First-principles data

crystal & space group & case & method & remark & WF [eV] \\
\hline
Y3PdIn2Al3 & P-62m & (10-10) surface, 18.5 Å film & DFT-r2SCAN & - & 3.5 \\
Cr2Ti2C3N & R-3m & (11-20) facet, 5.9 Å thick & DFT-HSE06 & - & 4.0 \\
InBiO2 & - & (10-10) film, about 9 Å thick (on the ordered crystal's own axes) & DFT-r2SCAN & doubtful & 4.2 \\
NbIr3 & P63/mmc & (10-10) surface, 9.6 Å film & rev-vdW-DF2 & - & 4.9 \\